{"formula": "B on Si's site with added H near the interface of HfO2/SiO2 on Si0.75Ge0.25(001) strained to Si", "case": "3.1 Å into the Si0.75Ge0.25 from interface 1, the upper (001) face of Si0.75Ge0.25 against SiO2", "xc": "r2SCAN meta-GGA", "remark": "one site in one model; one charge is only metastable; the same calculation in HSE06 missed its lab check", "transition level above valence band of Si0.75Ge0.25 (0/-1) [eV]": 0.64}
{"formula": "Ge vacancy near the SiO2/Si0.75Ge0.25(001) interface (Si0.75Ge0.25 strained to Si)", "case": "0.5 Å into the Si0.75Ge0.25 from interface 1, at a site bonded to 1 Ge + 3 Si", "xc": "HISS", "remark": "one site in one model; one charge is only metastable; includes a wider rearrangement of the stack; the same calculation in HSE06 missed its lab check", "transition level above valence band of Si0.75Ge0.25 (0/-1) [eV]": 1.89}